DFT results

1. InAs [F-43m], Sb on In's site at the intrinsic stacking fault on (111), charge 0: PBEsol on rescaled r2SCAN geometries (VASP) (remark: not checked against measurements) segregation energy (on the site nearest the fault plane, negative if bound) -0.071 eV
2. the aqueous equilibrium [VOF2(H2O)3]⁺ + HF ⇌ [VOF2(HF)(H2O)2]⁺ + H2O: PBE0-D3(BJ)/SMD//B3LYP-D4 with no outer waters (remark: not checked against measurements, and ωB97M-V/SMD's mean absolute error on binding constants is 8.1 log units) log10 of the equilibrium constant at 25 °C -4.4
3. gas-phase ion-pair formation e⁻ + Si(OMe)2(OiPr) → Si(OMe)(OiPr)⁺ + OCH3⁻ + e⁻: r2SCAN-D4//ωB97X-D3(BJ) (remark: not checked against measurements) thermochemical threshold energy at 0 K 9.54 eV
4. 4H-silicon carbide, interstitial C neighboring a F interstitial defect, 4H polytype, charge -2, spin 1/2, about Cs symmetry, nucleus: Si with 5 C at 1.90 to 1.93 Å, 1.93 Å from the atom with the most spin: PBEsol on HSE06 geometries net spin on the atom (in its Voronoi cell) 0.063 electrons